| Compound | System | Method | Remark | Initial-state average ICOHP of the back bonds to Mo left unbroken, for surface O that gains 1 added H neighbors [eV] | Mean ICOHP of the intact O–Mo back bonds after modification, for surface O bonded to 1 added H [eV] |
|---|---|---|---|---|---|
| α-MoO₃(010) following HCl adsorption on the bare surface to θ = 3.1 nm⁻² | 1.29 nm^2 surface supercell | r²SCAN+rVV10 | a rebuilt layer, which a real surface needn't reach; from a provisional projection; the slab may be too thin | -5.21 | -5.57 |